compound	system	functional	Wiberg bond order from W to the ligand's carboxyl O	Wiberg bond order from W to oxo	Wiberg bond order from W to hydroxide
[WO₂(C₂O₄)(OH)₂]2− in water	distorted octahedral, singlet, ligand bound by 2 carboxyl O; ligand, in any protonation state: oxalate	ωB97M-V/SMD//B3LYP-D4 with no outer waters	0.29	1.60	0.71